| formula | space group | system | method | result |
|---|---|---|---|---|
| CaP3 | C2/m | (110) surface, 10.6 Å film | GGA-PBEsol | surface energy 0.94 J/m² |
| GaZnSc2 | P4/mmm, #123 | - | HSE | density of states within about 0.4 eV of the Fermi level 0.464 states/eV per atom |